Computed values

ScMgAu2 [Fm-3m], wavelength: 633, thickness: 10 by DFT (PBEsol) -> b* 12, CIELAB chroma C*ab 12, α_sol (flat surface) 30 %, visible light transmittance of a film 10 nm thick 47 %, width of the hyperbolic energy window 0.00 eV, absolute reflectance anisotropy between polarizations at 633 nm 0 points
PtLiSb [F-43m, #216], wavelength: 633, thickness: 10 by DFT (PBEsol) -> b* 36, CIELAB chroma C*ab 36, α_sol (flat surface) 26 %, visible light transmittance of a film 10 nm thick 63 %, width of the hyperbolic energy window 0.00 eV, absolute reflectance anisotropy between polarizations at 633 nm 0 points